DFT results

With r²SCAN, we obtain for MnCo7 (space group Fm-3m) an incompressibility of 192 GPa.
With r²SCAN, we obtain for tetragonal yttrium digermanate an incompressibility of 147 GPa.
Calculations on orthorhombic dicalcium germanide with r²SCAN yield an incompressibility of 38 GPa.
With r²SCAN, we obtain for Sr6CaHfB6O18 (space group R-3, no. 148) an incompressibility of 69 GPa.
With r²SCAN, we obtain for InPt2Sb (space group P-6m2, no. 187) an incompressibility of 141 GPa.
With r²SCAN+rVV10, we obtain for lanthanum monoantimonide (space group P4/mmm, no. 123) an incompressibility of 63 GPa. Experiment gives LaSb (Fm-3m) a bulk modulus of 71.5 GPa.
With r²SCAN, we obtain for ThCeN2 (space group R-3m, no. 166) an incompressibility of 138 GPa.
With r²SCAN, we obtain for FeCo8 (space group I4/mmm) an incompressibility of 205 GPa.
Calculations on Gd4Te7 (space group P-4m2, no. 115) with r²SCAN yield an incompressibility of 58 GPa.
With r²SCAN, we obtain for Zn2ZrGe2 (space group Cmcm, no. 63) an incompressibility of 109 GPa.
Calculations on Na2CsPS4 (space group I-42m, no. 121) with r²SCAN yield an incompressibility of 25 GPa.
Calculations on monoclinic aluminum orthoniobate with r²SCAN yield an incompressibility of 193 GPa.
Calculations on InCuTeS (space group I2_12_12_1, no. 24) with r²SCAN+rVV10 yield an incompressibility of 62 GPa.
Calculations on Pd3Bi (space group Pmma) with r²SCAN+rVV10 yield an incompressibility of 147 GPa.
With r²SCAN, we obtain for NbNa2RbO4 (space group I-42m, no. 121) an incompressibility of 43 GPa.
With r²SCAN, we obtain for neodymium pyrosilicate (space group P2_1/c, no. 14) an incompressibility of 111 GPa.
Calculations on ZnCu2SiSeS3 (space group Cm, no. 8) with r²SCAN+rVV10 yield an incompressibility of 87 GPa.
Calculations on MgInCrO4 (space group Imma) with r²SCAN yield an incompressibility of 163 GPa.
With r²SCAN, we obtain for MoWTa3As4 (space group Cm, no. 8) an incompressibility of 149 GPa.
Calculations on Al2In3Sr3 (space group Cmcm, no. 63) with r²SCAN yield an incompressibility of 40 GPa.
Calculations on GaSmTe2 (space group P2_1/m, no. 11) with r²SCAN+rVV10 yield an incompressibility of 56 GPa.
With r²SCAN, we obtain for La4Sn5Si2 (space group P2/m) an incompressibility of 62 GPa.
Calculations on NbZr3O (space group Pm-3m, no. 221) with r²SCAN yield an incompressibility of 150 GPa.
Calculations on AlGaInSb3 (space group Imm2, no. 44) with r²SCAN+rVV10 yield an incompressibility of 53 GPa.